First-principles data

DFT (r2SCAN) predicts that tetragonal LiV₄C₄ (I4/mmm) has a G-modulus of 114 GPa and a Young's modulus of 284 GPa.
r²SCAN+rVV10 predicts that LaSe2 (P21/c) has a G-modulus of 38 GPa and a Young's modulus of 96 GPa.
DFT (r2SCAN) predicts that Ba6Ge5N2 (Pmmn) has a G-modulus of 23 GPa and a Young's modulus of 58 GPa.
DFT (r2SCAN) gives tetragonal Hf₂MnIr (P4/mmm) a G-modulus of 96 GPa and a Young's modulus of 250 GPa.
r²SCAN+rVV10 gives Be2GeSiAs4 (Pc) a G-modulus of 61 GPa and a Young's modulus of 146 GPa.
DFT (r2SCAN) predicts that monoclinic Zr₂InSn₃ (C2) has a G-modulus of 53 GPa and a Young's modulus of 134 GPa.
DFT (r2SCAN) predicts that cubic Ti₃AlC₄ (Pm3̄m) has a G-modulus of 155 GPa and a Young's modulus of 385 GPa.
DFT (r2SCAN) gives cubic Ni₂GaO₄ (Fd3̄m) a G-modulus of 53 GPa and a Young's modulus of 148 GPa.
DFT (r2SCAN) gives cubic TaPt₃ (Pm3̄m) a G-modulus of 67 GPa and a Young's modulus of 187 GPa.
DFT (r2SCAN) predicts that Co5Ni3B4 (Amm2) has a G-modulus of 127 GPa and a Young's modulus of 329 GPa.
r²SCAN+rVV10 predicts that monoclinic GaAlS₃ (Cc) has a G-modulus of 28 GPa and a Young's modulus of 68 GPa.
r²SCAN+rVV10 gives rhombohedral CsGa(SeO₄)₂ (R3̄) a G-modulus of 24 GPa and a Young's modulus of 58 GPa.
r²SCAN+D4 predicts that trigonal Bi₂Pt₂AuTe₄ (P3̄m1) has a G-modulus of 30 GPa and a Young's modulus of 77 GPa.
DFT (r2SCAN) predicts that trigonal Ta₂NbB₆ (P3̄m1) has a G-modulus of 233 GPa and a Young's modulus of 550 GPa.
DFT (r2SCAN) predicts that monoclinic YSbO₃ (P2₁/c) has a G-modulus of 24 GPa and a Young's modulus of 57 GPa.
DFT (r2SCAN) predicts that Hg2CdZnS4 (P2) has a G-modulus of 19 GPa and a Young's modulus of 52 GPa.
DFT (r2SCAN) predicts that monoclinic thallium gallium ditelluride (C2) has a G-modulus of 9 GPa and a Young's modulus of 24 GPa.
DFT (r2SCAN) predicts that monoclinic MgBe₂S₃ (Cc) has a G-modulus of 43 GPa and a Young's modulus of 110 GPa.
DFT (r2SCAN) gives GeSi3C4 (I-42m) a G-modulus of 192 GPa and a Young's modulus of 445 GPa.
DFT (r2SCAN) predicts that trigonal HfTi₂C₂ (P3̄m1) has a G-modulus of 65 GPa and a Young's modulus of 171 GPa.
DFT (PBEsol) predicts that hexagonal Cu₃Ta₇O₁₉ (P6₃/m) has a G-modulus of 44 GPa and a Young's modulus of 124 GPa.
r²SCAN+rVV10 predicts that cubic K₇Hg₄TlTe₄ (P4̄3m) has a G-modulus of 9 GPa and a Young's modulus of 24 GPa.
DFT (r2SCAN) gives triclinic Na₂CrGe₈Te₁₁ (P1) a G-modulus of 14 GPa and a Young's modulus of 37 GPa.
DFT (r2SCAN) gives tetragonal HgCd₄O₅ (I4/m) a G-modulus of 43 GPa and a Young's modulus of 118 GPa.